{"compound": "SnSTe", "space_group": "P3m1", "system": "Cl substituting for S (site 1 of 2), 1 in 8", "method": "rev-vdW-DF2", "density of states within about 0.4 eV of the Fermi energy [states/eV per atom]": 0.490}
{"compound": "BaSrNb2O6", "space_group": "P4/mmm", "method": "r²SCAN", "density of states within about 0.4 eV of the Fermi energy [states/eV per atom]": 0.248}
{"compound": "Ti₂HfCN₂", "space_group": "#44", "system": "titanium-site manganese (site 2 of 2), substitution level 1/10", "method": "r²SCAN", "density of states within about 0.4 eV of the Fermi energy [states/eV per atom]": 0.330, "spin polarization near EF [%]": 6.79, "total magnetization of the cell [μB]": 4.537, "largest on-site spin moment [μB]": 3.758}
{"compound": "PtSi₄", "space_group": "#125", "system": "neutral silicon on the platinum site, 40 atoms per supercell", "method": "GGA-PBE", "density of states within about 0.4 eV of the Fermi energy [states/eV per atom]": 0.359}